Compound	Space group	Case	Theory	Remark	E_form [eV]
Sr2MgCu3As4	P-4m2, tetragonal	point defect V_As^× (site 1 of 3), 40-atom cell, from the pure elements	HSE06	doubtful: it includes the strain energy of another functional's geometry	0.70
VMoPt4Si6	Pm	neutral Pt vacancy (site 1 of 4), 24-atom cell, from the pure elements	r2SCAN	-	2.73
TaZn2Ga4	I4/mmm, tetragonal	point defect Ga_i^×, 28-atom cell, from the pure elements	r2SCAN	doubtful	1.04
MgPb2S2Se	P3m1, trigonal	point defect V_S^× (next to 3 Mg and 3 Pb), 24-atom cell, from the pure elements	r2SCAN	-	2.98
AgCu2Al4	R-3m, rhombohedral	point defect V_Ag^×, 28-atom cell, from the pure elements	vdW-DF-cx	doubtful: it includes the strain energy of another functional's geometry	1.04
ordered Hf2In0.5Ga0.5	P4/mcc, tetragonal	point defect In_i^×, 24-atom cell, from the pure elements	r2SCAN+SOC	doubtful: it includes the strain energy of another functional's geometry	3.32
Rh3CuAl4	Pmmm	neutral Al vacancy (next to 4 Cu and 4 Rh), 32-atom cell, from the pure elements	LDA	doubtful: it includes the strain energy of another functional's geometry	2.50
ordered In0.1Al0.9Sb	P1, triclinic	point defect In_Al^× (site 4 of 9), 40-atom cell, from the pure elements	HSE06	doubtful: it includes the strain energy of another functional's geometry	0.17
MgPb2SnSe4	P-1, triclinic	point defect V_Se^× (next to 2 Mg, 3 Pb and 1 Sn), 32-atom cell, from the pure elements	r2SCAN+rVV10+SOC	doubtful: it includes the strain energy of another functional's geometry	2.43
Bi2Sb2S3Se3	-	point defect V_Se^× (next to 3 Bi and 2 Sb) in a sheet, 30-atom cell, from the pure elements	HSE06	-	1.29
Na2CdGeO4	I-4, tetragonal	point defect Ge_Cd^×, 40-atom cell, from the pure elements	r2SCAN	-	0.97
Ga5Al3As2Sb6	Pm, monoclinic	point defect V_Al^× (next to 2 As and 2 Sb), 32-atom cell, from the pure elements	SOGGA	doubtful	2.25
Fe5Pt4Pd	C2/m, monoclinic	point defect Pt_Fe^× (site 2 of 3), 30-atom cell, from the pure elements	r2SCAN	doubtful: it includes the strain energy of another functional's geometry	0.35
RuNi4	I4/m	neutral Ni vacancy, 30-atom cell, Ru-rich	r2SCAN	-	1.74
Ba3NbTi2O9	P-3m1, trigonal	point defect V_Ba^× (site 2 of 2), 30-atom cell, from the pure elements	r2SCAN	doubtful	4.49
Nb3V2CN4	P3m1, trigonal	point defect v_N^× (site 2 of 4), 40-atom cell, from the pure elements	r2SCAN	-	3.99
AuAgBiSe3	P2_1/m, monoclinic	point defect Au_Bi^×, 24-atom cell, from the pure elements	r2SCAN+rVV10	doubtful: it includes the strain energy of another functional's geometry	1.62
ZrBi	P2_13, cubic	point defect V_Zr^×, 32-atom cell, Zr-rich	LDA	doubtful: it includes the strain energy of another functional's geometry	2.15
ordered YGa1.5Al1.5	Pmmm, orthorhombic	point defect Ga_Y^×, 32-atom cell, from the pure elements	r2SCAN	-	3.20
Nb3Ni5Sb5	C2, monoclinic	point defect Ni_Nb^× (site 2 of 2), 26-atom cell, from the pure elements	r2SCAN+rVV10	-	2.59
La2Ag3CuSn4	P-4m2, tetragonal	point defect V_Sn^× (site 1 of 3), 30-atom cell, from the pure elements	r2SCAN	doubtful: it includes the strain energy of another functional's geometry	0.71
LiSb3O8	P2_1/c, monoclinic	point defect O_i^×, 48-atom cell, from the pure elements	PBEsol	doubtful: the cell isn't fully relaxed	2.10
La5Pb3Sb	P63/mcm	neutral Pb vacancy, 36-atom cell, from the pure elements	r2SCAN+SOC	doubtful: it includes the strain energy of another functional's geometry	2.97
Sc4GeSe3	I4/mmm, tetragonal	point defect Sc_i^×, 32-atom cell, from the pure elements	PET-OMat-S (machine-learned potential)	-	4.09